First-principles data

Ti₅Si₃ in P6₃/mcm, osmium interstitial defect (Osᵢ) | RPBE on r²SCAN geometries (remark: not checked against measurements; a lower, disordered structure isn't counted) | heat of solution of Os from bulk osmium 1.79 eV
In-Ga-Zn oxide (amorphous, 1:3:6 metal atomic ratio), O atom (of those within 4 Å) whose 1s level changes most at an O vacancy holding one H (charge -1; with two electrons trapped on metals) | r²SCAN ΔSCF (remark: not checked against measurements; a learned potential made the glass; without the cell's charged background, about 0.2 eV higher per unit of positive charge; some sites may ionize in a larger cell; some sites aren't minima in HSE06; some sites include a lasting rearrangement of the glass; most sites are probably less stable than at charge +1) | avg. ΔBE(O 1s) (31 sites, vs. mean O BE of the defect-free film) -0.45 eV | lowest O 1s core-level shift among 31 sites, relative to the mean O 1s binding energy of the defect-free film -1.27 eV | highest O 1s core-level shift among 31 sites, relative to the mean O 1s binding energy of the defect-free film 0.18 eV | O 1s XPS binding energy shift from the oxygen average of the defect-free film, mean of the 4 sites coordinated to 2 Ga and 1 Zn 0.03 eV | O 1s XPS binding energy shift from the oxygen average of the defect-free film, mean of the 6 sites coordinated to 1 Ga and 2 Zn -0.47 eV | O 1s XPS binding energy shift from the oxygen average of the defect-free film, mean of the 3 sites coordinated to 1 Ga and 3 Zn -0.22 eV
baddeleyite-type HfO₂, lanthanum-carbon pair (La_Hf–C_O), on the O site with 3 Hf neighbours at a mean 2.08 Å, net spin 0 μB at charge +3 and 1 μB at charge +2 | DFT-r2SCAN (remark: it has rearranged away from the named sites; the host also self-traps holes; such values missed their lab check) | emission linewidth at 0 K for hole capture by the +2 charge state 0.60 eV
ordered Hf₀.₅Zr₀.₅O₂ in Pc, tungsten incorporated on the hafnium sublattice (W_Hf), polar orthorhombic phase, Hf and Zr in alternate (001) planes, charge -1, spin 3/2, about C1 symmetry, nucleus: O with 1 Zr at 2.11 Å, 1 Hf at 2.12 Å and 1 W at 2.13 Å, 2.13 Å from the atom with the most spin | r²SCAN on HSE06 geometries (remark: the sign means little, as η is near 1) | ¹⁷O quadrupolar coupling constant CQ 1.98 MHz
the sublimation 1/3 Zn3(C5H12N3)3(Et)3(s) → ZnC7H17N3(g) (C5H12N3 has SMILES CN(C)C(=[N-])N(C)C), molecular crystal, space group P-1, 2 formula units per primitive cell | r²SCAN-D4//rev-vdW-DF2 (remark: the same calculation in rev-vdW-DF2 missed its lab check on differences between like compounds) | static sublimation energy without vibrational contributions 154.1 kJ/mol | latent heat of sublimation at 298 K, estimated by subtracting 2RT from the static energy 149.1 kJ/mol
zinc-blende InAs in F-43m, Ge on In's site, charge +1 | r²SCAN + T-matrix (remark: not checked against measurements; the defect's scattering is probably a little low; a charged defect's resonance can depend on the cell's size; the host's gap nearly or wholly closes in this functional) | ν_res, lowest resonant scattering frequency of phonons, sharp or broad, from phase shifts 2.4 THz
P in Cmce, black-phosphorus-type structure, axes a < c < b, in tension along [001], other stresses relaxed | r²SCAN+rVV10 | gap between the layers (at 0% tensile strain) 3.223 Å | gap between the layers (at 1% tensile strain) 3.233 Å | gap between the layers (at 2.5% tensile strain) 3.247 Å | gap between the layers (at 5% tensile strain) 3.271 Å | gap between the layers (at 7.5% tensile strain) 3.294 Å | gap between the layers (at 10% tensile strain) 3.314 Å
single hydrogen atom at an oxygen vacancy site in amorphous In-Al-Zn oxide, cation ratio In:Al:Zn = 3:1:2, mean over sites | HSE06 (relaxed in HSE06) (remark: a learned potential made the glass; not checked against measurements; leaves out levels buried in the valence band, so may be too shallow; some of its traps are shallow in r2SCAN, and may ionise in a larger cell) | filled Kohn-Sham defect level relative to the conduction band minimum, charge -1 -0.87 eV